DFT results

tetragonal RbAlF4 (#123); r2SCAN; incompressibility 65 GPa
NiSi2 (Cmce); r2SCAN; incompressibility 165 GPa
tetragonal Cu2MnZrS4 (#121); r2SCAN; incompressibility 74 GPa
rhombohedral ordered Sr0.5Ca0.5O (#166); r2SCAN; incompressibility 104 GPa
orthorhombic InNbTeO5(TeO3) (#29); r2SCAN; incompressibility 77 GPa
triclinic Sc3TaMn8 (#1); r2SCAN; incompressibility 73 GPa
orthorhombic La2Ni2Ge (#71); r2SCAN; incompressibility 87 GPa
tetragonal Ba2Ir2SnSi (#99); r2SCAN+rVV10; incompressibility 32 GPa
cubic Mg6Ga2N (#225); r2SCAN; incompressibility 60 GPa
monoclinic KAl2Br7 (#14); r2SCAN+rVV10; incompressibility 11 GPa
orthorhombic La2US5 (#62); r2SCAN; incompressibility 72 GPa
orthorhombic RhPtGa (#62); r2SCAN; incompressibility 220 GPa
hexagonal LaCu2 (#191); r2SCAN; incompressibility 72 GPa
tetragonal CaHfRh (#129); r2SCAN; incompressibility 63 GPa
rhombohedral ScTaC2 (#166); r2SCAN; incompressibility 244 GPa
monoclinic Gd2W4O15 (#14); r2SCAN; incompressibility 48 GPa
monoclinic HfTi2Ni2Pd2As4 (#6); r2SCAN; incompressibility 144 GPa
C7H6CuIN4 (C2); r2SCAN+rVV10; incompressibility 17 GPa
Ta5NbRh2 (P-4m2); r2SCAN; incompressibility 234 GPa
rhombohedral Sc4Pt2Au (#166); r2SCAN; incompressibility 113 GPa
trigonal HfTi3C2As2 (#156); r2SCAN; incompressibility 178 GPa
LaRhGe (I41md); r2SCAN; incompressibility 102 GPa
Hf3AlC2 MAX phase (P63/mmc); r2SCAN; incompressibility 165 GPa
monoclinic CrV2O6 (#7); r2SCAN+U; incompressibility 173 GPa